Computed values

DFT (r2SCAN) predicts that a neutral B vacancy (8-fold site) in ScMoB2 [Amm2] (28-atom cell) has a maximum displacement of a host atom from its unrelaxed position of 0.162 Å.